{"compound": "MgCoFe2Ti3P6O24", "space_group": "P1", "method": "r2SCAN+U", "site-projected magnetic moment of Co [μ_B]": 2.59}
{"compound": "K2Pa2S5", "space_group": "Cmce", "method": "r2SCAN+rVV10", "site-projected magnetic moment of Pa [μ_B]": 0.79}